Rh2PtZn (space group I-4m2) was studied in DFT-r2SCAN, where its 4d orbital population per Rh atom (occupied states) equals 8.4, its centroid of the occupied Rh 4d PDOS (E_F = 0) equals -2.80 eV, its 5d orbital population per Pt atom (occupied states) equals 9.0, its centroid of the occupied Pt 5d PDOS (E_F = 0) equals -3.76 eV, its 3d orbital population per Zn atom (occupied states) equals 10 and its centroid of the occupied Zn 3d PDOS (E_F = 0) equals -7.31 eV.

tetragonal Ta5W4Au (space group P4/mmm, tetragonal) was studied in DFT-r2SCAN, where its 5d orbital population per Ta atom (occupied states) equals 4.0, its centroid of the occupied Ta 5d PDOS (E_F = 0) equals -2.36 eV, its 5d orbital population per W atom (occupied states) equals 5.0, its centroid of the occupied W 5d PDOS (E_F = 0) equals -2.19 eV, its 5d orbital population per Au atom (occupied states) equals 9.4 and its centroid of the occupied Au 5d PDOS (E_F = 0) equals -5.64 eV.

Within DFT-r2SCAN, tetragonal Sr2Ag3ZnIn4 (space group P-4m2, tetragonal) is found to have a 5p orbital population per In atom (occupied states) of 2.7 and a centroid of the occupied In 5p PDOS (E_F = 0) of -2.22 eV.

Within DFT-r2SCAN, orthorhombic CeNiScSe3 (space group Cmcm, orthorhombic) is found to have a 4p orbital population per Se atom (occupied states) of 4.6 and a centroid of the occupied Se 4p PDOS (E_F = 0) of -4.38 eV.

Within DFT-r2SCAN, hexagonal LiHg3 (space group P6_3/mmc, hexagonal) is found to have a 5d orbital population per Hg atom (occupied states) of 10 and a centroid of the occupied Hg 5d PDOS (E_F = 0) of -7.49 eV.

Tl6PbCl8 (space group R-3) was studied in r2SCAN+rVV10, where its 6s orbital population per Tl atom (occupied states) equals 1.9, its centroid of the occupied Tl 6s PDOS (E_VBM = 0) equals -3.19 eV, its 6p orbital population per Tl atom (occupied states) equals 0.8, its 6s orbital population per Pb atom (occupied states) equals 1.9, its centroid of the occupied Pb 6s PDOS (E_VBM = 0) equals -6.01 eV and its 6p orbital population per Pb atom (occupied states) equals 1.3.

Within DFT-r2SCAN, KHgPd2F8 (space group P-1) is found to have a 3p orbital population per K atom (occupied states) of 6.0, a centroid of the occupied K 3p PDOS (E_F = 0) of -10.83 eV, a 5d orbital population per Hg atom (occupied states) of 9.9, a centroid of the occupied Hg 5d PDOS (E_F = 0) of -5.26 eV, a 4d orbital population per Pd atom (occupied states) of 8.1 and a centroid of the occupied Pd 4d PDOS (E_F = 0) of -2.15 eV.

Within r2SCAN+U, Co4InO8 (space group C2/m) is found to have a 2p orbital population per O atom (occupied states) of 4.9 and a centroid of the occupied O 2p PDOS (E_VBM = 0) of -3.57 eV.

Within r2SCAN+U+rVV10, Rb3Ni2Cl8 (space group C2) is found to have a 4p orbital population per Rb atom (occupied states) of 6.0, a centroid of the occupied Rb 4p PDOS (E_F = 0) of -9.05 eV, a 3d orbital population per Ni atom (occupied states) of 8.1, a centroid of the occupied Ni 3d PDOS (E_F = 0) of -3.96 eV, a 3p orbital population per Cl atom (occupied states) of 5.6 and a centroid of the occupied Cl 3p PDOS (E_F = 0) of -1.83 eV.

tetragonal La5In4Sn (space group P4/mmm, tetragonal) was studied in DFT-r2SCAN, where its 5d orbital population per La atom (occupied states) equals 2.2, its centroid of the occupied La 5d PDOS (E_F = 0) equals -1.78 eV, its 4f orbital population per La atom (occupied states) equals 0.1, its centroid of the occupied La 4f PDOS (E_F = 0) equals -1.01 eV, its 5s orbital population per In atom (occupied states) equals 1.2 and its centroid of the occupied In 5s PDOS (E_F = 0) equals -5.35 eV.

Within DFT-r2SCAN, tetragonal Y2CrPt3Ge4 (space group P-4m2, tetragonal) is found to have a 4d orbital population per Y atom (occupied states) of 2.0, a centroid of the occupied Y 4d PDOS (E_F = 0) of -2.76 eV, a 3d orbital population per Cr atom (occupied states) of 5.0, a centroid of the occupied Cr 3d PDOS (E_F = 0) of -2.16 eV, a 5d orbital population per Pt atom (occupied states) of 8.9 and a centroid of the occupied Pt 5d PDOS (E_F = 0) of -4.16 eV.

Within r2SCAN+rVV10, hexagonal Tm6CoBi2 (space group P-62m, hexagonal) is found to have a 6p orbital population per Bi atom (occupied states) of 3.8 and a centroid of the occupied Bi 6p PDOS (E_F = 0) of -3.13 eV.

Within r2SCAN+rVV10, orthorhombic La2Sn3Bi3 (space group Pmmm, orthorhombic) is found to have a 5p orbital population per Sn atom (occupied states) of 2.4, a centroid of the occupied Sn 5p PDOS (E_F = 0) of -2.61 eV, a 6s orbital population per Bi atom (occupied states) of 1.7, a centroid of the occupied Bi 6s PDOS (E_F = 0) of -10.94 eV, a 6p orbital population per Bi atom (occupied states) of 3.1 and a centroid of the occupied Bi 6p PDOS (E_F = 0) of -2.69 eV.

Within DFT-r2SCAN, monoclinic Y8P4Se3 (space group C2/m, monoclinic) is found to have a 4d orbital population per Y atom (occupied states) of 2.1, a 3p orbital population per P atom (occupied states) of 4.0, a centroid of the occupied P 3p PDOS (E_F = 0) of -3.21 eV, a 4p orbital population per Se atom (occupied states) of 4.6 and a centroid of the occupied Se 4p PDOS (E_F = 0) of -4.91 eV.

Within r2SCAN+rVV10, monoclinic Tl5Nb2Cl12 (space group C2/m, monoclinic) is found to have a 6s orbital population per Tl atom (occupied states) of 1.9, a centroid of the occupied Tl 6s PDOS (E_VBM = 0) of -4.23 eV, a 6p orbital population per Tl atom (occupied states) of 0.8, a 4d orbital population per Nb atom (occupied states) of 3.6, a 3p orbital population per Cl atom (occupied states) of 5.3 and a centroid of the occupied Cl 3p PDOS (E_VBM = 0) of -3.56 eV.

Within r2SCAN+rVV10, monoclinic NH4SCN (space group P2_1/c, monoclinic) is found to have a 2p orbital population per C atom (occupied states) of 2.1, a centroid of the occupied C 2p PDOS (E_VBM = 0) of -3.74 eV, a 1s orbital population per H atom (occupied states) of 0.5, a centroid of the occupied H 1s PDOS (E_VBM = 0) of -8.07 eV, a 2p orbital population per N atom (occupied states) of 4.0 and a centroid of the occupied N 2p PDOS (E_VBM = 0) of -5.77 eV.

tetragonal La2PtCu3Al4 (space group P-4m2, tetragonal) was studied in DFT-r2SCAN, where its 3d orbital population per Cu atom (occupied states) equals 9.7, its centroid of the occupied Cu 3d PDOS (E_F = 0) equals -3.35 eV, its 3p orbital population per Al atom (occupied states) equals 2.4 and its centroid of the occupied Al 3p PDOS (E_F = 0) equals -2.69 eV.

NbV2Ru (space group P4/mmm) was studied in DFT-r2SCAN, where its 4d orbital population per Nb atom (occupied states) equals 4.5, its centroid of the occupied Nb 4d PDOS (E_F = 0) equals -2.20 eV, its 3d orbital population per V atom (occupied states) equals 3.8, its centroid of the occupied V 3d PDOS (E_F = 0) equals -1.90 eV, its 4d orbital population per Ru atom (occupied states) equals 7.3 and its centroid of the occupied Ru 4d PDOS (E_F = 0) equals -3.06 eV.

tetragonal Rh4Pd5Ge4 (space group I4/m, tetragonal) was studied in DFT-r2SCAN, where its 4p orbital population per Ge atom (occupied states) equals 2.6 and its centroid of the occupied Ge 4p PDOS (E_F = 0) equals -4.40 eV.

Ca4PtSn3 (space group Pmm2) was studied in DFT-r2SCAN, where its 5d orbital population per Pt atom (occupied states) equals 9.4, its centroid of the occupied Pt 5d PDOS (E_F = 0) equals -3.02 eV, its 5s orbital population per Sn atom (occupied states) equals 1.6, its centroid of the occupied Sn 5s PDOS (E_F = 0) equals -7.49 eV, its 5p orbital population per Sn atom (occupied states) equals 3.6 and its centroid of the occupied Sn 5p PDOS (E_F = 0) equals -2.26 eV.

monoclinic ordered Zn2Zr0.5Ti0.5O4 (space group C2/m, monoclinic) was studied in DFT-r2SCAN, where its 3d orbital population per Zn atom (occupied states) equals 9.9, its centroid of the occupied Zn 3d PDOS (E_VBM = 0) equals -4.75 eV, its 4d orbital population per Zr atom (occupied states) equals 1.8, its centroid of the occupied Zr 4d PDOS (E_VBM = 0) equals -4.18 eV, its 3d orbital population per Ti atom (occupied states) equals 1.9 and its centroid of the occupied Ti 3d PDOS (E_VBM = 0) equals -3.82 eV.

monoclinic ordered NaIn0.5Ga1.5I3 (space group C2/m, monoclinic) was studied in r2SCAN+rVV10, where its 5p orbital population per I atom (occupied states) equals 5.3 and its centroid of the occupied I 5p PDOS (E_VBM = 0) equals -2.76 eV.

HfZrSi2O8 (space group I-4m2) was studied in DFT-r2SCAN, where its 5d orbital population per Hf atom (occupied states) equals 1.6, its centroid of the occupied Hf 5d PDOS (E_VBM = 0) equals -3.48 eV, its 4d orbital population per Zr atom (occupied states) equals 1.7, its centroid of the occupied Zr 4d PDOS (E_VBM = 0) equals -3.42 eV, its 3p orbital population per Si atom (occupied states) equals 0.8 and its centroid of the occupied Si 3p PDOS (E_VBM = 0) equals -4.16 eV.

cubic PbVO3 (space group Pm-3m, cubic) was studied in r2SCAN+U, where its 2p orbital population per O atom (occupied states) equals 4.9 and its centroid of the occupied O 2p PDOS (E_F = 0) equals -4.24 eV.

Within DFT-r2SCAN, orthorhombic SrLa2GeN4 (space group Cmcm, orthorhombic) is found to have a 5d orbital population per La atom (occupied states) of 1.5, a centroid of the occupied La 5d PDOS (E_VBM = 0) of -2.19 eV, a 4f orbital population per La atom (occupied states) of 0.2, a centroid of the occupied La 4f PDOS (E_VBM = 0) of -1.29 eV, a 4s orbital population per Ge atom (occupied states) of 1.0 and a centroid of the occupied Ge 4s PDOS (E_VBM = 0) of -9.61 eV.

Within DFT-r2SCAN, hexagonal In5Ga5Bi (space group P-6m2, hexagonal) is found to have a 5s orbital population per In atom (occupied states) of 1.4, a centroid of the occupied In 5s PDOS (E_F = 0) of -4.32 eV, a 5p orbital population per In atom (occupied states) of 1.5, a 4s orbital population per Ga atom (occupied states) of 1.2, a centroid of the occupied Ga 4s PDOS (E_F = 0) of -5.74 eV and a 4p orbital population per Ga atom (occupied states) of 2.0.

monoclinic K3YNp2Te6 (space group C2/m, monoclinic) was studied in r2SCAN+rVV10, where its 5s orbital population per Te atom (occupied states) equals 1.7, its centroid of the occupied Te 5s PDOS (E_VBM = 0) equals -10.50 eV, its 5p orbital population per Te atom (occupied states) equals 4.8 and its centroid of the occupied Te 5p PDOS (E_VBM = 0) equals -2.10 eV.

rhombohedral Ga3O3N (space group R-3m, rhombohedral) was studied in DFT-r2SCAN, where its 2p orbital population per N atom (occupied states) equals 4.3 and its centroid of the occupied N 2p PDOS (E_VBM = 0) equals -2.09 eV.

Within DFT-r2SCAN, tetragonal Y2CoPt3Ga4 (space group P-4m2, tetragonal) is found to have a 4d orbital population per Y atom (occupied states) of 1.9, a centroid of the occupied Y 4d PDOS (E_F = 0) of -2.71 eV, a 3d orbital population per Co atom (occupied states) of 7.8, a centroid of the occupied Co 3d PDOS (E_F = 0) of -1.73 eV, a 5d orbital population per Pt atom (occupied states) of 9.0 and a centroid of the occupied Pt 5d PDOS (E_F = 0) of -3.83 eV.

Within DFT-r2SCAN, monoclinic La6CO2N3 (space group C2/m, monoclinic) is found to have a 5d orbital population per La atom (occupied states) of 1.5, a centroid of the occupied La 5d PDOS (E_F = 0) of -2.53 eV, a 4f orbital population per La atom (occupied states) of 0.2, a centroid of the occupied La 4f PDOS (E_F = 0) of -2.27 eV, a 2p orbital population per C atom (occupied states) of 3.1 and a centroid of the occupied C 2p PDOS (E_F = 0) of -1.14 eV.

monoclinic La2Ni5B4 (space group C2/m, monoclinic) was studied in DFT-r2SCAN, where its 5d orbital population per La atom (occupied states) equals 2.2, its centroid of the occupied La 5d PDOS (E_F = 0) equals -2.98 eV, its 4f orbital population per La atom (occupied states) equals 0.2, its centroid of the occupied La 4f PDOS (E_F = 0) equals -2.05 eV, its 3d orbital population per Ni atom (occupied states) equals 8.8 and its centroid of the occupied Ni 3d PDOS (E_F = 0) equals -2.23 eV.

Within DFT-r2SCAN, ScMg2Zn6 (space group P6/mmm) is found to have a 3d orbital population per Sc atom (occupied states) of 2.3, a centroid of the occupied Sc 3d PDOS (E_F = 0) of -1.86 eV, a 3d orbital population per Zn atom (occupied states) of 10 and a centroid of the occupied Zn 3d PDOS (E_F = 0) of -7.65 eV.